## clean W(110), reaction SiH(NMe2)3 → Si(NMe2)3* + H* (SiH(NMe2)3 = tris(dimethylamino)silane) at a full inhibitor layer of (dimethylamino)trimethylsilane (bound by SiMe3(NMe2) → SiC5H14N* + ½ H2; 2.0 per nm²), less one molecule per cell,, 10 Pa gas pressure, 1.48 nm² cell
transition-state theory on r²SCAN+rVV10 results
remark: not checked against measurements; from a constrained structure, not a true saddle; with estimated vibrations
log10 of the reverse rate constant in s⁻¹ (250 °C): 8.5
log10 of the reaction probability per collision (250 °C): 0.0

## bare TiN(100), reaction IiPr → C9H15N2* + H* (by C-H scission, on the surface's metal atoms; IiPr = 1,3-diisopropylimidazol-2-ylidene), 1.16 nm² cell, gas at 10 Pa
transition-state theory on rev-vdW-DF2//r²SCAN+rVV10 results
remark: this method missed its lab check on sticking probabilities
log10 of the reverse rate constant in s⁻¹ (250 °C): 1.0
log10 of the reaction probability per collision (250 °C): -6.2

## clean Mo(110), reaction Mo(NMe2)4 → Mo(NMe2)3* + NMe2* (Mo(NMe2)4 = tetrakis(dimethylamido)molybdenum), 10 Pa gas pressure, 1.12 nm² cell
transition-state theory on optB88-vdW//r²SCAN+rVV10 results
remark: r2SCAN+rVV10 missed its lab check on sticking probabilities; a higher saddle may lie on the way; other bonds change too
log10 of the reverse rate constant in s⁻¹ (250 °C): 3.5
log10 of the reaction probability per collision (250 °C): 0.0

## amorphous HfO2 with 6.7 OH/nm², reaction [C4H9S]* + HfI4 → I* + [C4H9S]HfI3 at a full inhibitor layer of butanethiol (bound by BuSH + OH* → C4H9S* + H2O; 3.3 per nm²), 10 Pa gas pressure, 1.19 nm² cell
transition-state theory on ωB97M-V//r²SCAN+rVV10 results
remark: not checked against measurements; from a constrained structure, not a true saddle; in the adsorbed product the ligand only bridges to the surface; one patch of a glass that a learned potential made; with estimated vibrations
log10 of the reverse rate constant in s⁻¹ (250 °C): 8.9

## bare C54-TiSi2(001), reaction MoO2Br2 → MoO2* + Br* + Br* (in which further bonds part too), 1.57 nm² cell, gas at 10 Pa
transition-state theory on optB88-vdW//r²SCAN+rVV10 results
remark: r2SCAN+rVV10 missed its lab check on sticking probabilities; a lower path may exist; its electronic state is in doubt; other bonds change too; the slab has a lower form
log10 of the reverse rate constant in s⁻¹ (250 °C): 5.5
log10 of the reaction probability per collision (250 °C): 0.0

## bare Cu(111), reaction RuO4 → RuO3* + O* at a full inhibitor layer of butanethiol (bound by BuSH → C4H9S* + ½ H2; 6.1 per nm²), 1.48 nm² cell, gas at 10 Pa
transition-state theory on optB88-vdW//r²SCAN+rVV10 results
remark: not checked against measurements; from a constrained structure, not a true saddle; includes a rearrangement of the surface; the inhibitors move aside, over an unknown barrier; the top may be a constrained point on the way into the layer; with estimated vibrations
log10 of the reverse rate constant in s⁻¹ (250 °C): -5.8
log10 of the reaction probability per collision (250 °C): -8.9

## native oxide of tungsten, modeled as amorphous WO3 with 4.1 OH per nm², reaction [C4H9S]* + MoO2Cl2 → Cl* + [C4H9S]MoO2Cl at a full inhibitor layer of butanethiol (bound by BuSH + OH* → C4H9S* + H2O; 4.1 per nm²), less one molecule per cell,, 10 Pa gas pressure, 1.46 nm² cell
transition-state theory on r²SCAN+rVV10 results
remark: not checked against measurements; from a constrained structure, not a true saddle; in the adsorbed product the ligand only bridges to the surface; one patch of a glass that a learned potential made; other bonds change too; with estimated vibrations
log10 of the reverse rate constant in s⁻¹ (400 °C): 10.4

## dried amorphous SiO2 with 1.4 × 10¹⁴ free OH/cm² and strained, exposed surface Si, reaction HfCp(NMe2)3 → Hf(C5H5)(NMe2)2* + NMe2* (opening one of the surface's Si-O bonds; HfCp(NMe2)3 = (cyclopentadienyl)tris(dimethylamido)hafnium), 10 Pa gas pressure, 1.45 nm² cell
transition-state theory on HSE06-D3(BJ)//r²SCAN+rVV10 results
remark: r2SCAN+rVV10 missed its lab check on sticking probabilities; a lower path may exist; an unconfirmed saddle; one patch of a glass that a learned potential made; the slab has a lower form; with estimated vibrations
log10 of the reverse rate constant in s⁻¹ (250 °C): -3.6
log10 of the reaction probability per collision (250 °C): 0.0

## amorphous Si2N2O with 1.7 NH2, 3.4 OH and 3.4 NH per nm², reaction O-H* + Hf(NMe2)4 → O-Hf(NMe2)3* + HNMe2 (with further changes of bonds; Hf(NMe2)4 = tetrakis(dimethylamido)hafnium), 1.18 nm² cell, gas at 10 Pa
transition-state theory on HSE06-D3(BJ)//r²SCAN+rVV10 results
remark: r2SCAN+rVV10 missed its lab check on sticking probabilities; its edge-sharing tetrahedra may be unusually reactive; one patch of a glass that a learned potential made; other bonds change too; the slab has a lower form; with estimated vibrations
log10 of the reverse rate constant in s⁻¹ (250 °C): 5.1

## model of the native oxide film on cobalt, wurtzite CoO(0001) with bridging OH at a surface density of 5.7 nm⁻², reaction Ru(EtCp)2 → C14H17Ru* + H* (by C-H scission, and then H2O leaves to the gas; Ru(EtCp)2 = bis(ethylcyclopentadienyl)ruthenium) at a full inhibitor layer of aniline (bound by aniline + OH* → C6H6N* + H2O; 3.6 per nm²), less one molecule per cell,, 10 Pa gas pressure, 1.40 nm² cell
transition-state theory on HSE06-D3(BJ)//r²SCAN+rVV10 results
remark: not checked against measurements; an unconfirmed saddle; other bonds change too; the reference layer relaxed to a lower form; with estimated vibrations
log10 of the reverse rate constant in s⁻¹ (250 °C): 9.3

## clean Ru(0001), reaction [C4H7O]* + Ru(tmm)(CO)3 → [C4H7O]Ru(tmm)(CO)2* + CO (Ru(tmm)(CO)3 = tricarbonyl(trimethylenemethane)ruthenium) at a full inhibitor layer of butanal (bound by butanal → C4H7O* + ½ H2; 3.8 per nm²), less one molecule per cell,, 10 Pa gas pressure, 1.57 nm² cell
transition-state theory on rev-vdW-DF2//r²SCAN+rVV10 results
remark: not checked against measurements; from a constrained structure, not a true saddle; with estimated vibrations
log10 of the reverse rate constant in s⁻¹ (250 °C): 6.9
log10 of the reaction probability per collision (250 °C): -4.1

## amorphous MoO3 with 4.1 OH/nm² (model of the native oxide on Mo), reaction O-H* + Ru(tmm)(CO)3 → O-Ru(CO)3(tmm·H)* (Ru(tmm)(CO)3 = tricarbonyl(trimethylenemethane)ruthenium) at a full inhibitor layer of (dimethylamino)trimethylsilane (bound by SiMe3(NMe2) + H* → SiC3H9* + C2H7N; 2.7 per nm²), less one molecule per cell,, 10 Pa gas pressure, 1.46 nm² cell
transition-state theory on optB88-vdW//r²SCAN+rVV10 results
remark: not checked against measurements; from a constrained structure, not a true saddle; one patch of a glass that a learned potential made; with estimated vibrations
log10 of the reverse rate constant in s⁻¹ (250 °C): 5.9

## amorphous Al2O3 with 7.2 OH per nm², reaction [C6H6N]* + MoOF4 → F* + [C6H6N]MoOF3 at a full inhibitor layer of aniline (bound by aniline + OH* → C6H6N* + H2O; 4.5 per nm²), 1.11 nm² cell, gas at 10 Pa
transition-state theory on optB88-vdW//r²SCAN+rVV10 results
remark: not checked against measurements; from a constrained structure, not a true saddle; in the adsorbed product the ligand only bridges to the surface; one patch of a glass that a learned potential made; the slab has a lower form; the top may be a constrained point on the way into the layer; with estimated vibrations
log10 of the reverse rate constant in s⁻¹ (400 °C): 6.9

## clean Pt(111), reaction MoCl5 → MoCl4* + Cl* at a full inhibitor layer of trimethoxy(propyl)silane (bound by Si(nPr)(OMe)3 → SiC6H15O3* + ½ H2; 1.8 per nm²), 10 Pa gas pressure, 1.67 nm² cell
transition-state theory on optB88-vdW//r²SCAN+rVV10 results
remark: not checked against measurements; from a constrained structure, not a true saddle; its electronic state is in doubt; the inhibitors move aside, over an unknown barrier; the rate leaves out the wait in a deeper state, so may be far too fast; the top may be a constrained point on the way into the layer; with estimated vibrations
log10 of the reverse rate constant in s⁻¹ (400 °C): 6.8

## amorphous Si3N4 with 4.3 NH2 and 4.3 NH per nm², reaction N-H* + GeCl4 → N-GeCl3* + HCl, 1.16 nm² cell, gas at 10 Pa
transition-state theory on rev-vdW-DF2//r²SCAN+rVV10 results
remark: this method missed its lab check on sticking probabilities; its edge-sharing tetrahedra may be unusually reactive; one patch of a glass that a learned potential made; the adsorbed by-product has given its proton to another atom; the slab has a lower form
log10 of the reverse rate constant in s⁻¹ (250 °C): 11.3

## amorphous Ta2O5 with 4.7 OH/nm², reaction [C2H5O]* + Hf(NMe2)4 → NMe2* + [C2H5O]Hf(NMe2)3 (Hf(NMe2)4 = tetrakis(dimethylamido)hafnium) at a full inhibitor layer of ethanol (bound by EtOH + OH* → C2H5O* + H2O; 4.7 per nm²), 10 Pa gas pressure, 1.27 nm² cell
transition-state theory on r²SCAN+rVV10 results
remark: not checked against measurements; from a constrained structure, not a true saddle; in the adsorbed product the ligand only bridges to the surface; one patch of a glass that a learned potential made; the products lie above the transition state; the slab has a lower form; with estimated vibrations
log10 of the reverse rate constant in s⁻¹ (250 °C): 3.6

## clean Co(0001), reaction Ru(EtCp)(NC4H4) → C11H12NRu* + H* (by C-H scission; Ru(EtCp)(NC4H4) = (ethylcyclopentadienyl)(pyrrolyl)ruthenium), 10 Pa gas pressure, 0.84 nm² cell
transition-state theory on r²SCAN+rVV10 results
remark: this method missed its lab check on sticking probabilities; a higher saddle may lie on the way; crowded by its periodic images; with estimated vibrations
log10 of the reverse rate constant in s⁻¹ (250 °C): 6.8
log10 of the reaction probability per collision (250 °C): 0.0

## hydroxylated m-ZrO2(-111) with 4.5 bridging OH/nm², reaction MoCl5 → MoCl4* + Cl* at a full inhibitor layer of bis(dimethylamino)dimethylsilane (bound by SiMe2(NMe2)2 + H* → SiC4H12N* + C2H7N; 2.3 per nm²), less one molecule per cell,, 10 Pa gas pressure, 1.33 nm² cell
transition-state theory on optB88-vdW//r²SCAN+rVV10 results
remark: not checked against measurements; from a constrained structure, not a true saddle; in the adsorbed product the ligand only bridges to the surface; other bonds change too; with estimated vibrations
log10 of the reverse rate constant in s⁻¹ (400 °C): 8.4

## AlN(0001) with 3/4 ML NH2 and 1/4 ML NH3 on the top-layer Al atoms, reaction N-H* + RuO4 → N-RuO3(OH)*, 10 Pa gas pressure, 1.00 nm² cell
transition-state theory on HSE06-D3(BJ)//r²SCAN+rVV10 results
remark: r2SCAN+rVV10 missed its lab check on sticking probabilities; its electronic state is in doubt; the polar slab has an unscreened field
log10 of the reverse rate constant in s⁻¹ (250 °C): 6.9